Simulation summary

Formula  Space group  Case  Method  Remark  Segregation energy at the site closest to the fault plane (negative = bound) [eV]  E_seg at the near-fault site favoured by r2SCAN but not by this method, negative for binding [eV]
hexagonal Si  P6_3/mmc  Si-site N substitution at the I3 (T2) fault lying in the (0001) plane, net charge +1 e  HSE06 on r²SCAN geometries (VASP)  not checked against measurements  -0.026  -0.020